Computed values

TaOI₃ (tantalum oxytriiodide) in C2/m
functional: r2SCAN+D3(BJ)-ATM
remark: doubtful: it includes the strain energy of another functional's geometry
E_form: -1.47 eV per atom